Computed values

According to SevenNet-l3i5 (machine-learned potential), a B atom occupying a Cu lattice site (site 1 of 2) in triclinic Cu₃Nb₂O₈ [P1̄, No. 2] (1 in every 6 substituted) (remark: not the ground state) has a substitution energy of -3.67 eV.